Simulation summary

Crystal & System & Method & Remark & Adsorption energy (negative if bound) [eV] \\
\hline
N$_2$O adsorbed on silicon (100)-(2×1) with one OH and one H on every dimer, the OH groups lined up on the same side of the row & intact molecule, surface coverage 0.85 nm^-2 & ωB97M-V//r2SCAN+rVV10 & not checked against measurements; at best metastable, as a reacted form is lower in r2SCAN+rVV10 & -0.26 \\
Si$_{0.5}$Ge$_{0.5}$(100)-(2×1) with Cl-capped dimers (one Cl per dimer atom) and adsorbed F$_2$ & intact molecule, surface coverage 0.82 nm^-2 & rev-vdW-DF2//r2SCAN+rVV10 & not checked against measurements; one random arrangement of the alloy; at best metastable, as a reacted form is lower in r2SCAN+rVV10 & -0.15 \\
ZrCl$_4$ on hydroxylated β-Ga$_2$O$_3$(010) carrying 5.8 on-top and 5.8 bridging OH groups per square nanometre & intact molecule, surface coverage 0.73 nm^-2 & RPBE-D3//r2SCAN+rVV10 & not checked against measurements; partly dissociated, with a bond stretched by over 18%; at best metastable, as a reacted form is lower in r2SCAN+rVV10 & -1.77 \\
AlMe2Cl on the clean, unpassivated GaP(110) surface & intact molecule, surface coverage 0.80 nm^-2 & RPBE-D3//r2SCAN+rVV10 & the same calculation in r2SCAN+rVV10 missed its lab check; counts from the monomer, though the vapour can be largely dimers & -1.49 \\